{"compound": "gas-phase reaction AsH2(SiMe3) → AsH2 + SiMe3", "method": "a collision-limit estimate on ωB97M(2)//PBE0-D3(BJ)", "remark": "not checked against measurements", "common logarithm of an upper bound on the high-pressure-limit rate constant in s⁻¹ at 200 °C": -14.4, "common logarithm of an upper bound on the high-pressure-limit rate constant in s⁻¹ at 300 °C": -8.8, "common logarithm of an upper bound on the high-pressure-limit rate constant in s⁻¹ at 400 °C": -4.9}
{"compound": "the gas-phase reaction BiCl2(NH2) → BiCl2 + NH2", "method": "a collision-limit estimate on ωB97M(2)//PBE0-D3(BJ)", "remark": "not checked against measurements", "common logarithm of an upper bound on the high-pressure-limit rate constant in s⁻¹ at 200 °C": -8.7, "common logarithm of an upper bound on the high-pressure-limit rate constant in s⁻¹ at 300 °C": -4.1, "common logarithm of an upper bound on the high-pressure-limit rate constant in s⁻¹ at 400 °C": -0.9}